Computed values

lutetium orthoaluminate (LuAlO3) (#74)
functional: MACE-MPA-0 (machine-learned potential)
formation energy: -3.47 eV per atom